At the r²SCAN level, HgCd4Se2Te3 (#160) shows a formation energy from the elements of -0.54 eV atom⁻¹.
According to LDA, FeCoNi2B4 (#6) (uniaxially strained by +1.5% along [100]) has a theoretical electronic band gap of 0.00 eV.